Q: What does r2SCAN+rVV10 give for the reaction Sr-O + HCl → Sr-Cl + H-O of one molecule with one Sr-O bond in amorphous SrTiO3 (at one 2.66 Å bond picked for a low transition state, with the attacked Sr bonded to 7 O, and the leaving O to 1 Ti and 3 Sr at angles of 81°, 107° and 136° to the bond, in the product) (remark: a learned potential made the glass; other bonds change too; the molecule falls apart with no barrier)?
A: The q_Bader(attacked Sr) is 1.60 e, the net Bader charge on the departing O is -1.32 e, the Bader charge of the chlorine from the molecule is -0.81 e and the QTAIM charge of the transferred H atom is 0.63 e.